First-principles data

amorphous InGaZnO4 (cooled at 3 K/ps), O atom (neighbours Zn at 1.98 Å (which has 4 O), In at 2.08 Å (5 O), In at 2.13 Å (5 O), In at 2.54 Å (4 O); 3.09 Å from the defect) at an O vacancy (charge 0; the missing O was bonded to 3 In; nearest metals In at 1.9 Å, In at 2.0 Å, In at 2.1 Å, Zn at 2.9 Å and Ga at 3.4 Å), 1 eV broadening, energy scale calibrated to ZnO's measured peak
functional: r2SCAN with a full core hole
remark: not checked against measurements; a learned potential made the glass
O K-edge XANES peak height (absolute cross section, peak 1 of 4): 0.91 Mb
O K-edge XANES peak height (absolute cross section, 2nd of 4 peaks): 0.96 Mb
O K-edge XANES peak cross-section (peak 3 of 4): 0.71 Mb
O K-edge absorption cross section at the 4th of 4 peaks: 0.44 Mb

amorphous In-Ga-O with In:Ga = 2:1, O atom (neighbours Ga at 1.98 Å (which has 5 O), In at 2.08 Å (5 O), In at 2.16 Å (6 O)), no defects, quench #4, broadening = 1 eV, energy calibrated to expt. ZnO peak
functional: r2SCAN with half a core hole
remark: not checked against measurements; a learned potential made the glass
O K-edge XANES peak height (absolute cross section, peak 1 of 2): 1.04 Mb
O K-edge XANES peak height (absolute cross section, 2nd of 2 peaks): 1.12 Mb

amorphous multicomponent oxide with In, Ga and Zn cations in a mole ratio of 2:3:1, O atom (neighbours Zn at 2.00 Å (which has 4 O), Ga at 2.05 Å (5 O), In at 2.15 Å (6 O), In at 2.32 Å (6 O)), no defects, quench #2, broadening = 1 eV, energy calibrated to expt. ZnO peak
functional: r2SCAN with a full core hole
remark: not checked against measurements; a learned potential made the glass
O K-edge XANES peak height (absolute cross section, peak 1 of 3): 1.50 Mb
O K-edge XANES peak height (absolute cross section, 2nd of 3 peaks): 0.61 Mb
O K-edge XANES peak cross-section (peak 3 of 3): 0.45 Mb

amorphous In-Zn-O with In:Zn = 2:1, O atom (neighbours In at 2.07 Å (which has 5 O), In at 2.12 Å (5 O), In at 2.16 Å (5 O)), no defects, quench #7, broadening = 1 eV, energy calibrated to expt. ZnO peak
functional: r2SCAN with a full core hole
remark: not checked against measurements; a learned potential made the glass
O K-edge XANES peak height (absolute cross section, peak 1 of 4): 0.99 Mb
O K-edge XANES peak height (absolute cross section, 2nd of 4 peaks): 0.86 Mb
O K-edge XANES peak cross-section (peak 3 of 4): 0.79 Mb
O K-edge absorption cross section at the 4th of 4 peaks: 0.37 Mb

amorphous In-Zn-O with In:Zn = 1:2, O atom (neighbours Zn at 1.92 Å (which has 4 O), Zn at 1.97 Å (4 O), Zn at 1.99 Å (4 O), In at 2.22 Å (6 O); 3.55 Å from the defect) at an O vacancy (charge 0; the missing O was bonded to 4 Zn; nearest metals Zn at 1.6 Å, Zn at 1.7 Å, Zn at 1.8 Å, Zn at 2.4 Å and Zn at 3.4 Å), broadened by 1 eV, energy scale aligned to the experimental peak of ZnO
functional: r2SCAN with half a core hole
remark: not checked against measurements; a learned potential made the glass
O K-edge XANES peak height (absolute cross section, peak 1 of 3): 0.98 Mb
O K-edge XANES peak height (absolute cross section, 2nd of 3 peaks): 0.98 Mb
O K-edge XANES peak cross-section (peak 3 of 3): 0.71 Mb

amorphous Ga-Zn-O with Ga:Zn = 1:5, O atom (neighbours Zn at 1.91 Å (which has 4 O), Zn at 1.99 Å (4 O), Zn at 2.02 Å (5 O), Zn at 2.03 Å (4 O); 3.3 Å from the defect) at an O vacancy (charge 0; the missing O was bonded to 2 Ga and 1 Zn; nearest metals Ga at 1.3 Å, Ga at 1.5 Å, Zn at 2.6 Å, Zn at 3.1 Å and Zn at 3.1 Å), broadened by 1 eV, energy scale aligned to the experimental peak of ZnO
functional: LAK with a full core hole on r2SCAN geometries
remark: not checked against measurements; a learned potential made the glass
O K-edge XANES peak height (absolute cross section, peak 1 of 2): 1.18 Mb
O K-edge XANES peak height (absolute cross section, 2nd of 2 peaks): 0.45 Mb

amorphous multicomponent oxide with In, Ga and Zn cations in a mole ratio of 1:4:1, O atom (neighbours Ga at 1.88 Å (which has 4 O), Ga at 1.95 Å (5 O), Ga at 1.95 Å (4 O); 3.85 Å from the defect) at an O vacancy (charge 0; the missing O was bonded to 2 Ga and 1 Zn; nearest metals Ga at 1.5 Å, Ga at 1.6 Å, Zn at 2.7 Å, Ga at 3.0 Å and Ga at 3.5 Å), broadened by 1 eV, energy scale aligned to the experimental peak of ZnO
functional: r2SCAN with a full core hole
remark: not checked against measurements; a learned potential made the glass
O K-edge XANES peak height (absolute cross section, peak 1 of 2): 1.47 Mb
O K-edge XANES peak height (absolute cross section, 2nd of 2 peaks): 0.37 Mb

amorphous In-Ga-Zn oxide (In:Ga:Zn = 2:1:1), O atom (neighbours Ga at 1.85 Å (which has 4 O), Zn at 1.99 Å (4 O), In at 2.07 Å (4 O); 2.1 Å from the defect) at an O vacancy (charge +2; the missing O was bonded to 2 In and 1 Zn; nearest metals In at 2.5 Å, In at 2.5 Å, Zn at 2.6 Å, Ga at 2.7 Å and Ga at 3.4 Å), 1 eV broadening, energy scale calibrated to ZnO's measured peak
functional: r2SCAN with half a core hole
remark: not checked against measurements; a learned potential made the glass
O K-edge XANES peak height (absolute cross section, peak 1 of 3): 1.26 Mb
O K-edge XANES peak height (absolute cross section, 2nd of 3 peaks): 0.57 Mb
O K-edge XANES peak cross-section (peak 3 of 3): 0.58 Mb

amorphous multicomponent oxide with In, Ga and Zn cations in a mole ratio of 4:1:1, O atom (neighbours In at 2.06 Å (which has 6 O), In at 2.06 Å (5 O), In at 2.20 Å (6 O)), no defects, quench #5, broadening = 1 eV, energy calibrated to expt. ZnO peak
functional: r2SCAN with half a core hole
remark: not checked against measurements; a learned potential made the glass
O K-edge XANES peak height (absolute cross section, peak 1 of 2): 1.11 Mb
O K-edge XANES peak height (absolute cross section, 2nd of 2 peaks): 1.00 Mb

amorphous In-Ga-Zn oxide (In:Ga:Zn = 3:1:2), mean spectrum of 8 random O atoms, defect-free, quenched sample 7, 1 eV broadening, energy scale calibrated to ZnO's measured peak
functional: LAK with a full core hole on r2SCAN geometries
remark: not checked against measurements; a learned potential made the glass
O K-edge XANES peak height (absolute cross section, peak 1 of 2): 0.92 Mb
O K-edge XANES peak height (absolute cross section, 2nd of 2 peaks): 0.75 Mb

amorphous In-Ga-O with In:Ga = 1:2, O atom (neighbours Ga at 1.86 Å (which has 4 O), Ga at 1.86 Å (4 O), In at 2.19 Å (5 O); 3.72 Å from the defect) at an O vacancy (charge 0; the missing O was bonded to 1 In and 2 Ga; nearest metals Ga at 1.6 Å, In at 1.7 Å, Ga at 1.9 Å, Ga at 3.0 Å and Ga at 3.4 Å), broadened by 1 eV, energy scale aligned to the experimental peak of ZnO
functional: LAK with a full core hole on r2SCAN geometries
remark: not checked against measurements; a learned potential made the glass
O K-edge XANES peak height (absolute cross section, peak 1 of 4): 1.06 Mb
O K-edge XANES peak height (absolute cross section, 2nd of 4 peaks): 0.97 Mb
O K-edge XANES peak cross-section (peak 3 of 4): 0.42 Mb
O K-edge absorption cross section at the 4th of 4 peaks: 0.46 Mb

amorphous In-Ga-Zn oxide (In:Ga:Zn = 2:1:3), O atom (neighbours Ga at 1.91 Å (which has 5 O), Zn at 2.07 Å (4 O), Zn at 2.08 Å (5 O), In at 2.31 Å (6 O), In at 2.43 Å (6 O)), defect-free, quenched sample 6, rearranged to a lower form, 1 eV broadening, energy scale calibrated to ZnO's measured peak
functional: r2SCAN with a full core hole
remark: not checked against measurements; a learned potential made the glass
O K-edge XANES peak height (absolute cross section, peak 1 of 4): 0.85 Mb
O K-edge XANES peak height (absolute cross section, 2nd of 4 peaks): 0.77 Mb
O K-edge XANES peak cross-section (peak 3 of 4): 0.79 Mb
O K-edge absorption cross section at the 4th of 4 peaks: 0.76 Mb

amorphous multicomponent oxide with In, Ga and Zn cations in a mole ratio of 3:2:1, O atom (neighbours Ga at 1.88 Å (which has 4 O), Zn at 1.97 Å (4 O), In at 2.05 Å (5 O); 2.72 Å from the defect) at an O vacancy (charge 0; the missing O was bonded to 1 In and 2 Ga; nearest metals Ga at 1.5 Å, In at 1.9 Å, Ga at 2.2 Å, Ga at 3.4 Å and Ga at 3.5 Å), broadened by 1 eV, energy scale aligned to the experimental peak of ZnO
functional: r2SCAN with a full core hole
remark: not checked against measurements; a learned potential made the glass
O K-edge XANES peak height (absolute cross section, peak 1 of 2): 1.10 Mb
O K-edge XANES peak height (absolute cross section, 2nd of 2 peaks): 0.51 Mb

amorphous Ga-Zn oxide (Ga:Zn = 2:1), O atom (neighbours Ga at 1.87 Å (which has 4 O), Ga at 1.89 Å (4 O), Ga at 1.95 Å (5 O)), defect-free, quenched sample 4, 1 eV broadening, energy scale calibrated to ZnO's measured peak
functional: LAK with a full core hole on r2SCAN geometries
remark: not checked against measurements; a learned potential made the glass
O K-edge XANES peak height (absolute cross section, peak 1 of 2): 1.19 Mb
O K-edge XANES peak height (absolute cross section, 2nd of 2 peaks): 0.93 Mb

amorphous In-Zn-O with In:Zn = 5:1, O atom (neighbours In at 2.14 Å (which has 5 O), In at 2.14 Å (6 O), In at 2.23 Å (6 O), In at 2.30 Å (6 O)), no defects, quench #6, broadening = 1 eV, energy calibrated to expt. ZnO peak
functional: r2SCAN with half a core hole
remark: not checked against measurements; a learned potential made the glass
O K-edge XANES peak height (absolute cross section, peak 1 of 2): 1.21 Mb
O K-edge XANES peak height (absolute cross section, 2nd of 2 peaks): 1.02 Mb

amorphous Ga-Zn oxide (Ga:Zn = 1:2), O atom (neighbours Zn at 1.95 Å (which has 3 O), Zn at 1.96 Å (4 O), Zn at 1.98 Å (5 O), Zn at 1.99 Å (4 O); 2.65 Å from the defect) at an O vacancy (charge 0; the missing O was bonded to 1 Ga and 3 Zn; nearest metals Zn at 1.4 Å, Ga at 1.7 Å, Zn at 1.9 Å, Zn at 2.4 Å and Zn at 3.4 Å), 1 eV broadening, energy scale calibrated to ZnO's measured peak
functional: r2SCAN with a full core hole
remark: not checked against measurements; a learned potential made the glass
O K-edge XANES peak height (absolute cross section, peak 1 of 3): 0.79 Mb
O K-edge XANES peak height (absolute cross section, 2nd of 3 peaks): 1.05 Mb
O K-edge XANES peak cross-section (peak 3 of 3): 0.48 Mb